DFT results

| Compound | Symmetry | System | Functional | Result |
|---|---|---|---|---|
| CrTa3(PO4)6 | R3 | - | r2SCAN+U and HSE06 | elastic constant C11 144 GPa; elastic constant C12 22.5 GPa; elastic constant C13 50.0 GPa; elastic constant C33 74.9 GPa; elastic constant C44 59.0 GPa; elastic constant C14 -12.1 GPa |
| barium magnesium tetrafluoride (BaMgF4) | Cmc21, #36 | electrons in the conduction band | HSE06 + SOC | thermopower S with 1e+18 carriers/cm³ at 900 K -555 μV K⁻¹; thermopower S with 1e+19 carriers/cm³ at 900 K -358 μV K⁻¹; thermopower S with 1e+20 carriers/cm³ at 900 K -173 μV K⁻¹ |